Computed values

HSEsol predicts that monoclinic Pb8Se7Te (C2/m) has a calculated band gap of 0.7 eV.
r²SCAN predicts that fluorite-type PtGa2 (Fm-3m) (same cell size and shape as PtAl2) has a density of states within about 0.2 eV of the Fermi energy of 0.349 states/eV per atom, a Fermi velocity averaged over the Fermi surface of 11.47 10⁵ m/s, a G_Hill of 22.35 GPa, a Hill Young's modulus EH of 63.78 GPa, a stiffness matrix element C11 of 164.9 GPa and a stiffness matrix element C12 of 135.1 GPa.
PBE predicts that MnGa2O4 (Fd-3m) has a formation energy per atom of -1.7 eV per atom.
PBEsol predicts that hexagonal Ta4MnS8 (P6_3/mmc) (+1.5% [1-100]/[11-20] shear strain) (remark: not the ground state) has a density of states within about 0.4 eV of the Fermi energy of 0.383 states/eV per atom, a spin polarisation of the electronic states near the Fermi level of 25.22 %, a max. atomic spin moment ms of 3.193 μB, a strain energy Es of 0.921 meV/atom and a tangential stress of 1.158 GPa. In experiments on unstrained Mn0.25TaS2 (alloy), the ordered moment is 4.2 μB (for Mn, 4.2 K).
LDA predicts that monoclinic Ge8S3Se5 (P2/m) has an average volume per atom of 21 A^3/atom.
PBE gives tetragonal Fe4VC2P (I4/mcm) an average volume per atom of 9 A^3/atom.
PBEsol gives monoclinic Hf2Nb2CN3 (Pm) ((001) in-plane biaxial strain of -0.75%) a calculated band gap of 0.0 eV.
PET-OMat-S+D3(BJ) (machine-learned potential) predicts that a nanosheet of PbZnSe2 (biaxial in-plane strain ε = +4.5%) (remark: without LO-TO splitting) has a maximum zone-center phonon frequency (no LO-TO splitting) of 206 cm^-1.